First-principles data

Compound  Space group  System  Method  Remark  Result
c-elemental silicon  -  interstitial F atom next to a substitutional Au impurity, net spin 2 μB at charge 0 and 1 μB at charge -1  HISS  it has rearranged away from the named sites; the spin is unsure; one vibration describes it poorly; such values missed their lab check  Huang–Rhys factor for lattice relaxation after the charge-state change -1 → 0, evaluated in charge state 0 25; effective vibrational quantum ħΩ at charge 0 along the generalized coordinate Q between charge states 0 and -1 10 meV; Huang–Rhys factor for lattice relaxation after the charge-state change 0 → -1, evaluated in charge state -1 22; effective vibrational quantum ħΩ at charge -1 along the generalized coordinate Q between charge states 0 and -1 9 meV; emission linewidth at 0 K for electron capture by the 0 charge state 0.06 eV; free-to-bound emission linewidth at 0 K (hole capture in charge state -1) 0.07 eV
2H-aluminium nitride  -  interstitial H atom, net spin 0 μB at charge +1 and 1 μB at charge 0, in a metastable form at charge +1  HISS  one charge is never the lowest (negative U); one vibration describes it poorly; from an extrapolated curve; such values missed their lab check  Huang–Rhys factor for lattice relaxation after the charge-state change +1 → 0, evaluated in charge state 0 35
monoclinic zirconium(IV) oxide  P2$_{1}$/c  Te incorporated on the O sublattice, on the O site with 4 Zr neighbours at a mean 2.21 Å, net spin 0 μB at charge +6 and 1 μB at charge +5  r²SCAN  it has rearranged away from the named sites; one charge is never the lowest (negative U); an unsure charge correction; one vibration describes it poorly; such values missed their lab check  Huang–Rhys factor for lattice relaxation after the charge-state change +5 → +6, evaluated in charge state +6 25; effective vibrational quantum ħΩ at charge +6 along the generalized coordinate Q between charge states +6 and +5 50 meV; Huang–Rhys factor for lattice relaxation after the charge-state change +6 → +5, evaluated in charge state +5 56; effective vibrational quantum ħΩ at charge +5 along the generalized coordinate Q between charge states +6 and +5 33 meV; emission linewidth at 0 K for electron capture by the +6 charge state 0.42 eV
monoclinic hafnium(IV) oxide  -  interstitial Au atom, net spin 1 μB at charge +2 and 0 μB at charge +1  r²SCAN  one charge is never the lowest (negative U); one vibration describes it poorly; such values missed their lab check  Huang–Rhys factor for lattice relaxation after the charge-state change +1 → +2, evaluated in charge state +2 110; effective vibrational quantum ħΩ at charge +2 along the generalized coordinate Q between charge states +2 and +1 12 meV; Huang–Rhys factor for lattice relaxation after the charge-state change +2 → +1, evaluated in charge state +1 120; effective vibrational quantum ħΩ at charge +1 along the generalized coordinate Q between charge states +2 and +1 12 meV; emission linewidth at 0 K for electron capture by the +2 charge state 0.38 eV
β-gallium sesquioxide  -  interstitial C atom, net spin 1 μB at charge +3 and 0 μB at charge +2, in a metastable form at charge +3  r²SCAN  one charge is never the lowest (negative U); one vibration describes it poorly; from an extrapolated curve; such values missed their lab check  Huang–Rhys factor for lattice relaxation after the charge-state change +2 → +3, evaluated in charge state +3 41
alpha-quartz silicon(IV) oxide  P3$_{2}$21  missing O atom next to B incorporated on the Si sublattice, net spin 1 μB at charge 0 and 0 μB at charge -1  r²SCAN  the pair isn't bound at some charges; one vibration describes it poorly; such values missed their lab check  Huang–Rhys factor for lattice relaxation after the charge-state change -1 → 0, evaluated in charge state 0 120; effective vibrational quantum ħΩ at charge 0 along the generalized coordinate Q between charge states 0 and -1 22 meV; Huang–Rhys factor for lattice relaxation after the charge-state change 0 → -1, evaluated in charge state -1 47; effective vibrational quantum ħΩ at charge -1 along the generalized coordinate Q between charge states 0 and -1 30 meV; free-to-bound emission linewidth at 0 K (hole capture in charge state -1) 0.62 eV
beta-trisilicon tetranitride  P6$_{3}$/m  Se incorporated on the N sublattice, on the N site with 3 Si neighbours at a mean 1.73 Å, net spin 0 μB at charge +1 and 1 μB at charge 0, in a metastable form at charge +1  r²SCAN  one charge is never the lowest (negative U); one vibration describes it poorly; from an extrapolated curve; such values missed their lab check  Huang–Rhys factor for lattice relaxation after the charge-state change +1 → 0, evaluated in charge state 0 61
hexagonal lanthanum sesquioxide  -  Zn incorporated on the La sublattice, net spin 0 μB at charge -1 and 1 μB at charge -2  r²SCAN  one charge is never the lowest (negative U); one vibration describes it poorly; from an extrapolated curve; such values missed their lab check  Huang–Rhys factor for lattice relaxation after the charge-state change -1 → -2, evaluated in charge state -2 48
zinc blende Si$_{0.5}$Ge$_{0.5}$  -  Y incorporated on the Si sublattice, an ordered alloy, net spin 0 μB at charge +1 and 1 μB at charge 0  HISS  one vibration describes it poorly; from an extrapolated curve; such values missed their lab check  Huang–Rhys factor for lattice relaxation after the charge-state change 0 → +1, evaluated in charge state +1 47
ordered Hf$_{0.5}$Zr$_{0.5}$O$_{2}$  Pc  missing Zr atom, net spin 0 μB at charge -2 and 1 μB at charge -3, in a metastable form at charge -2  HISS  a lower electronic state was found; one charge is never the lowest (negative U); one vibration describes it poorly; such values missed their lab check  Huang–Rhys factor for lattice relaxation after the charge-state change -3 → -2, evaluated in charge state -2 70; effective vibrational quantum ħΩ at charge -2 along the generalized coordinate Q between charge states -2 and -3 43 meV; effective vibrational quantum ħΩ at charge -3 along the generalized coordinate Q between charge states -2 and -3 29 meV
wurtzite GaN  P63mc  F on N's site, net spin 0 μB at charge +2 and 1 μB at charge +1  DD-r2SCAN  one charge is never the lowest (negative U); one vibration describes it poorly; such values missed their lab check  Huang–Rhys factor for lattice relaxation after the charge-state change +1 → +2, evaluated in charge state +2 40; effective vibrational quantum ħΩ at charge +2 along the generalized coordinate Q between charge states +2 and +1 31 meV; effective vibrational quantum ħΩ at charge +1 along the generalized coordinate Q between charge states +2 and +1 30 meV; free-to-bound emission linewidth at 0 K (hole capture in charge state +1) 0.49 eV
alpha-Al2O3  R-3c  S on O's site, net spin 0 μB at charge +2 and 1 μB at charge +1  HSE  one charge is never the lowest (negative U); a lower electronic state was found; one vibration describes it poorly; such values missed their lab check  Huang–Rhys factor for lattice relaxation after the charge-state change +1 → +2, evaluated in charge state +2 29; effective vibrational quantum ħΩ at charge +2 along the generalized coordinate Q between charge states +2 and +1 76 meV; Huang–Rhys factor for lattice relaxation after the charge-state change +2 → +1, evaluated in charge state +1 83; effective vibrational quantum ħΩ at charge +1 along the generalized coordinate Q between charge states +2 and +1 38 meV; emission linewidth at 0 K for electron capture by the +2 charge state 0.95 eV